DFT results

| crystal | symmetry | functional | Drude plasma energy ħΩ_p [eV] | rms Fermi velocity ⟨v_F²⟩^(1/2) [×10⁵ m/s] | electrical resistivity times electron MFP [×10⁻¹⁶ Ω m²] | smallest intraband plasma frequency [eV] | maximum plasma frequency [eV] | product of bulk resistivity and mean free path (ρ_0λ) along the optimal axis [×10⁻¹⁶ Ω m²] |
|---|---|---|---|---|---|---|---|---|
| orthorhombic RuLa5Ge2 | #55 | r2SCAN | 2.07 | 2.32 | 29.0 | 1.92 | 2.29 | 23.4 |
| Ni3Pd2Pt3 | Pmmm | r2SCAN | 5.66 | 3.75 | 7.36 | 5.21 | 6.04 | 6.49 |
| tetragonal Ga4RuY2Ge2 | #139 | r2SCAN | 3.70 | 5.17 | 19.1 | 3.08 | 3.97 | 16.7 |
| orthorhombic CrMo2B2 | #71 | r2SCAN | 4.59 | 3.85 | 9.80 | 4.17 | 5.02 | 8.17 |
| tetragonal Ru2Y3 | #139 | r2SCAN+rVV10 | 4.39 | 6.12 | 16.1 | 4.08 | 4.95 | 13.2 |
| Ca3LaPt4 | P4/mmm | r2SCAN | 4.79 | 7.94 | 18.4 | 4.55 | 4.90 | 17.4 |
| orthorhombic Co3Zr2 | #64 | r2SCAN | 2.07 | 1.92 | 24.0 | 1.64 | 2.60 | 16.2 |
| tetragonal GaZnCuNi | #99 | r2SCAN | 7.54 | 9.03 | 7.93 | 7.52 | 7.58 | 7.79 |
| monoclinic Au6AgY2 | #12 | r2SCAN | 4.39 | 5.72 | 16.3 | 3.58 | 5.19 | 12.1 |
| MgIr3In2 | P4/mmm | r2SCAN | 5.41 | 9.33 | 16.4 | 4.93 | 5.63 | 14.9 |
| monoclinic Zn8CuNi2 | #12 | r2SCAN | 6.66 | 8.37 | 9.95 | 6.00 | 7.44 | 8.84 |
| Sr2MgAu | Amm2 | r2SCAN | 3.67 | 5.09 | 20.8 | 2.96 | 4.32 | 15.7 |
| CaAg5Ga2 | Immm | r2SCAN | 5.53 | 7.79 | 13.7 | 5.26 | 5.94 | 12.2 |
| trigonal Ni7Fe2 | #162 | r2SCAN | 5.95 | 4.37 | 8.92 | 5.73 | 6.06 | 8.35 |
| Sr2Cu3Ga2 | C2/m | r2SCAN | 3.92 | 5.00 | 18.6 | 2.35 | 5.43 | 11.0 |
| hexagonal AuLaSb | #194 | r2SCAN+rVV10 | 0.82 | 4.53 | 349 | 0.61 | 0.90 | 290 |